With PBE+D3(BJ), we obtain for tetragonal InGa2P3 (space group I-4m2) (+4.5% shear strain between [100] and [001]) a directionally averaged hole effective mass (harmonic mean) of 0.210 mₑ.